Simulation summary

Within WC, a (101̄0)-oriented surface of intermetallic W₂Co₃Ni₃ (space group R32) (3.9 Å film) is found to have a WF of 4.44 eV.

A (110)-oriented surface of intermetallic SrCa₅Mg₄ (space group P4/mmm) (8.4 Å film) was studied in GGA-PBEsol, where its WF equals 3.01 eV.

Within v2-sregTM, a two-dimensional structure of zirconium vanadium telluride ZrV₂Te₆ is found to have a WF of 5.18 eV.

Within HSE, a (010) film of Hf2TiIrO8 (about 10 Å thick ({110} on the underlying tetragonal axes), with Se for the outermost O) is found to have a WF of 5.88 eV.

A (110)-oriented surface of intermetallic La₄PdAg₃ (space group P4/mmm) (5.3 Å film) was studied in r2SCAN+rVV10, where its WF equals 2.78 eV.

A (100)-oriented surface of barium copper germanide BaCuGe₃ (space group I4mm) (6.8 Å film) was studied in r2SCAN+SOC, where its WF equals 3.69 eV.

A (100)-oriented surface of intermetallic Ni₃CuAl₂ (space group Cmmm) (6.9 Å film) was studied in HSE (remark: doubtful: the k-mesh, or the interpolation on it, may be too coarse), where its WF equals 4.41 eV.

Within r²SCAN, a (101̄0)-oriented surface of Hf₂N (dihafnium nitride) (space group P3̄m1) (16.7 Å film) is found to have a WF of 3.65 eV.

A (110)-oriented surface of intermetallic Rh₄NiIn₅ (space group P4/mmm) (6.6 Å film) was studied in GGA-PBEsol, where its WF equals 4.61 eV.

Within GGA-PBEsol, a (001)-oriented surface of intermetallic VMo (space group P4/nmm) (12.2 Å film) is found to have a WF of 4.14 eV.

Within TM, a (101)-oriented surface of intermetallic Y₃Ag₂In (space group P4/mmm) (13.7 Å film) is found to have a WF of 3.46 eV.

Within SOGGA, the (100) surface of Au5Cu (space group Cmmm) (9.8 Å film) is found to have a WF of 4.96 eV.

Within rev-vdW-DF2, the (10-11) surface of In2Au2Sn (space group P-3m1) (10.1 Å film) is found to have a WF of 4.57 eV.

A (100)-oriented surface of intermetallic Mg₃ZnAl (space group C2/m) (10.4 Å film) was studied in DFT-LDA, where its WF equals 3.53 eV.

A (110)-oriented surface of zirconium vanadium nitride Zr₂VN₂ (space group C2/m) (16.4 Å film) was studied in HSE, where its WF equals 2.77 eV.

The (100) surface of CuGaAl (space group P4/nmm) (16.3 Å film) was studied in GGA-PBEsol, where its WF equals 4.56 eV.

A (110)-oriented surface of intermetallic FeCo₂Pt₅Ni₂ (space group P2/m) (9.2 Å film) was studied in GGA-PBEsol, where its WF equals 5.12 eV.

Within GGA-PBEsol, a (101̄0)-oriented surface of intermetallic CaMgIn (space group P6̄2m) (13.8 Å film) is found to have a WF of 3.19 eV.

Within HSE, a (101̄1)-oriented surface of intermetallic Au₄InGa₂ (space group R3̄m) (3.6 Å film) is found to have a WF of 4.40 eV.

The (11-20) surface of Ta4Mo3 (space group R3m) (4.5 Å film) was studied in GGA-PBEsol, where its WF equals 4.60 eV.

A (100)-oriented surface of intermetallic NbW₈ (space group I4/mmm) (9.5 Å film) was studied in HSE, where its WF equals 4.34 eV.

Within TM, a (001) film of RhSb (about 10 Å thick, with As for the outermost Sb) is found to have a WF of 4.88 eV.

Within rVV10+SOC, a two-dimensional structure of neptunium selenide NpSe₃ (space group P2₁/m) (2 layers) is found to have a WF of 5.38 eV.

A (100) film of Mg3Si2 (about 8 Å thick) was studied in TM, where its WF equals 3.82 eV.